First-principles data

* dipolar dissociation (DD) channel e⁻ + PH2Br → Br⁻ + [PH2]⁺ + e⁻ (gas phase): PBE0-D3(BJ)//ωB97X-D3(BJ) (remark: not checked against measurements) thermochemical reaction threshold ΔE(0 K) 9.47 eV
* gas-phase DEA reaction SnCl(OH) + e⁻ → Sn(OH)⁻ + Cl: B2GP-PLYP-D3(BJ)//ωB97X-D3(BJ) (remark: not checked against measurements) thermochemical reaction threshold ΔE(0 K) 3.34 eV
* gas-phase ion-pair formation e⁻ + Co(OMe) → Co⁺ + OCH3⁻ + e⁻: r2SCAN-D4//ωB97X-D3(BJ) (remark: not checked against measurements; a ground state's spin is unsure) thermochemical reaction threshold ΔE(0 K) 9.50 eV
* H-atom loss on electron ionization of gaseous NH2I (products: NHI⁺ + H + 2 e⁻): CCSD(T)//ωB97X-D3(BJ) (remark: not checked against measurements; a ground state's spin is unsure) thermochemical reaction threshold ΔE(0 K) 13.57 eV
* the gas-phase dissociative ionization e⁻ + InH3(NCMe) → InH2(NCMe) + H⁺ + 2 e⁻, NCMe: acetonitrile: CCSD(T)//ωB97X-D3(BJ) (remark: not checked against measurements) thermochemical reaction threshold ΔE(0 K) 16.75 eV
* the gas-phase dissociative ionization e⁻ + SiF2(NiPr2) → SiF(NiPr2) + F⁺ + 2 e⁻: r2SCAN-D4//ωB97X-D3(BJ) (remark: not checked against measurements) thermochemical reaction threshold ΔE(0 K) 22.28 eV
* gas-phase ion-pair formation e⁻ + Te(NHMe)2 → Te(NHMe)⁻ + NHMe⁺ (rearranged) + e⁻: CCSD(T)//ωB97X-D3(BJ) (remark: not checked against measurements) thermochemical reaction threshold ΔE(0 K) 6.43 eV
* dissociative electron ionisation of an isolated TeO2F molecule giving neutral TeOF, O⁺ and 2 outgoing electrons: r2SCAN-D4//ωB97X-D3(BJ) (remark: not checked against measurements) thermochemical reaction threshold ΔE(0 K) 16.36 eV
* gas-phase dissociative electron attachment e⁻ + nPr → CH3CH2CH + H⁻, parent molecule: propyl radical: r2SCAN-D4//ωB97X-D3(BJ) (remark: not checked against measurements; a ground state's spin is unsure) thermochemical reaction threshold ΔE(0 K) 3.79 eV
* gas-phase dissociative electron attachment e⁻ + SiH2Et → SiHEt⁻ + H: B2GP-PLYP-D3(BJ)//ωB97X-D3(BJ) (remark: not checked against measurements) thermochemical reaction threshold ΔE(0 K) 2.15 eV
* gas-phase DEA reaction SnFI3 + e⁻ → SnI3⁻ + F: CCSD(T)//ωB97X-D3(BJ) (remark: not checked against measurements) thermochemical reaction threshold ΔE(0 K) 0.63 eV
* dipolar dissociation (DD) channel e⁻ + CF3OCHF2 → F⁻ + [CHF2OCF2]⁺ + e⁻ (gas phase), parent molecule: difluoromethyl trifluoromethyl ether: ωB97M-V//ωB97X-D3(BJ) (remark: not checked against measurements) thermochemical reaction threshold ΔE(0 K) 9.83 eV
* the gas-phase dissociative ionization e⁻ + Ni(C2H4)(CO)2 → Ni(CO)2 + C2H4⁺ + 2 e⁻: PBE0-D3(BJ)//ωB97X-D3(BJ) (remark: not checked against measurements) thermochemical reaction threshold ΔE(0 K) 11.67 eV
* the gas-phase dissociative ionization e⁻ + SO2Cl → SOCl⁺ + O + 2 e⁻: r2SCAN-D4//ωB97X-D3(BJ) (remark: not checked against measurements) thermochemical reaction threshold ΔE(0 K) 13.45 eV
* gas-phase dissociative ionization e⁻ + CH2FCH=CH2 → allyl + F⁺ + 2 e⁻, parent molecule: 3-fluoropropene, allyl: allyl radical: ωB97M-V//ωB97X-D3(BJ) thermochemical reaction threshold ΔE(0 K) 21.60 eV
* electron-attachment-induced OH loss from gas-phase MoO(OH) giving MoO⁻: PBE0-D3(BJ)//ωB97X-D3(BJ) (remark: not checked against measurements; a ground state's spin is unsure) thermochemical reaction threshold ΔE(0 K) 3.90 eV